Computed values

## gaseous ReI2, name: rhenium diiodide
ωB97M-V without VV10//ωB97X-D3(BJ) results
remark: not checked against measurements
mean static electronic polarizability: 17.4 Å³

## gaseous Se(iPr)Cl, name: chloro(isopropyl)selenium
ωB97M-V without VV10//ωB97X-D3(BJ) results
remark: not checked against measurements
mean static electronic polarizability: 12.0 Å³

## gaseous AlCl3(NMe3), name: trichloro(trimethylamine)aluminium
ωB97M-V without VV10//ωB97X-D3(BJ) results
remark: not checked against measurements
mean static electronic polarizability: 16.1 Å³

## gaseous AlFBr2, name: dibromofluoroaluminium
ωB97M-V without VV10//ωB97X-D3(BJ) results
remark: not checked against measurements
mean static electronic polarizability: 9.56 Å³